DFT results

When an O atom (neighbours Ga at 1.91 Å (which has 4 O), In at 2.17 Å (6 O), In at 2.20 Å (5 O), In at 2.27 Å (6 O)) in InGaZnO₄ (amorphous, quench rate = 270 K/ps) (defect-free, melt-quenched sample 6, broadened by 1 eV, energy scale aligned to the experimental peak of ZnO) is calculated with r²SCAN with a full core hole (remark: such values missed their lab check; a learned potential made the glass), the X-ray absorption onset E_onset at the O K edge (0.25 Mb criterion) is 532.02 eV, the normalized first moment of the O K-edge XAS spectrum over 528–548 eV is 538.47 eV, the 1st peak energy in O K-XANES (of 4 peaks) is 533.8 eV, the O K-edge absorption peak energy (2nd of 4 peaks) is 536.7 eV, the O K-edge XANES peak position (peak 3 of 4) is 538.7 eV and the E_peak (O K-edge XAS, peak 4 of 4) is 540.8 eV. When an O atom (of a hydroxyl; neighbours Ga at 1.92 Å (which has 4 O), Zn at 2.01 Å (4 O), Zn at 2.28 Å (5 O); H at 1.025 Å; 1.02 Å from the defect) at interstitial H (charge +1; as a hydroxyl; nearest metals Ga at 2.2 Å, Ga at 2.4 Å, Zn at 2.5 Å, Zn at 2.7 Å and Zn at 2.9 Å) in amorphous ternary oxide containing gallium and zinc in a mole ratio of 1 to 2 (broadened by 1 eV, energy scale aligned to the experimental peak of ZnO) is calculated with LAK with a full core hole on r²SCAN geometries (remark: such values missed their lab check; a learned potential made the glass), the X-ray absorption onset E_onset at the O K edge (0.25 Mb criterion) is 533.81 eV, the normalized first moment of the O K-edge XAS spectrum over 528–548 eV is 539.81 eV and the E_peak of the O K-edge absorption (single peak) is 539.1 eV. When an O atom (neighbours Zn at 2.03 Å (which has 4 O), In at 2.17 Å (5 O), In at 2.18 Å (5 O), In at 2.31 Å (5 O)) in amorphous ternary oxide containing indium and zinc in a mole ratio of 2 to 1 (defect-free, melt-quenched sample 4, broadened by 1 eV, energy scale aligned to the experimental peak of ZnO) is calculated with r²SCAN with half a core hole (remark: such values missed their lab check; a learned potential made the glass), the X-ray absorption onset E_onset at the O K edge (0.25 Mb criterion) is 531.55 eV, the normalized first moment of the O K-edge XAS spectrum over 528–548 eV is 538.09 eV, the 1st peak energy in O K-XANES (of 2 peaks) is 534.1 eV and the O K-edge absorption peak energy (2nd of 2 peaks) is 536.4 eV. We ran r²SCAN with a full core hole on an O atom (neighbours In at 2.06 Å (which has 6 O), In at 2.09 Å (5 O), In at 2.12 Å (6 O), In at 2.36 Å (6 O)) in amorphous ternary oxide containing indium and gallium in a mole ratio of 2 to 1 (defect-free, melt-quenched sample 4, broadened by 1 eV, energy scale aligned to the experimental peak of ZnO) (remark: such values missed their lab check; a learned potential made the glass) and found that its X-ray absorption onset E_onset at the O K edge (0.25 Mb criterion) is 531.71 eV, its normalized first moment of the O K-edge XAS spectrum over 528–548 eV is 538.62 eV, its 1st peak energy in O K-XANES (of 4 peaks) is 533.3 eV, its O K-edge absorption peak energy (2nd of 4 peaks) is 536.7 eV, its O K-edge XANES peak position (peak 3 of 4) is 539.7 eV and its E_peak (O K-edge XAS, peak 4 of 4) is 545.5 eV.